Calculated properties

- ZrSn3Te5Se3 (P1): rev-vdW-DF2 (remark: doubtful: it includes the strain energy of another functional's geometry) energy of mixing from ZrSn3Se8 and ZrSn3Te8 in the P2/m structure -7.629 meV/atom